When the reaction C4H12NSi* + H2 → C4H13NSi + H* at a full inhibitor layer of bis(dimethylamino)dimethylsilane (bound by SiMe2(NMe2)2 + H* → SiC4H12N* + C2H7N; 0.7 per nm²) on methylated amorphous SiO2 with 2.8 Si-CH3/nm² and 1.4 OH/nm² (model of SiOCH) (supercell area of 1.45 nm²) is calculated with HSE06-D3(BJ)//r2SCAN+rVV10 (remark: r2SCAN+rVV10 missed its lab check on layers' densities and losses; one patch of a glass that a learned potential made; the slab may have a lower form), the E_TS − E_IS, with the adsorbed state as initial state (IS) is 2.59 eV, the transition-state level, with the zero of energy at the separated reactants is 2.52 eV, the ΔE_r for forming the adsorbed products from the non-interacting reactants is 0.95 eV, the ΔE_r for non-interacting reactants going to non-interacting products is 1.63 eV and the product desorption energy is 0.67 eV.

We ran HSE06-D3(BJ)//r2SCAN+rVV10 on the reaction SiCl4(g) + H* → SiCl3* + HCl(g) (exchange with a surface group; the two bonds swap partners) at a surface Si atom on H-covered Si(111) (1.15 nm² cell) (remark: not checked against measurements) and found that its E(TS) − E(adsorbed reactants) is 2.63 eV, its energy of the activated complex with the isolated reactants taken as zero is 2.22 eV, its E(TS) − E(adsorbed products) is 2.21 eV and its overall energy barrier including desorption (largest rise from any state to a subsequent one) is 2.63 eV.